{"formula": "LaTi2BiO6", "sg": "R32", "xc": "DFT-LDA", "remark": "doubtful: it includes the strain energy of another functional's geometry", "ΔEf [eV atom⁻¹]": -3.0}
{"formula": "Si3C", "sg": "No. 31", "xc": "DFT (PBEsol)", "theoretical energy band gap [eV]": 0.0}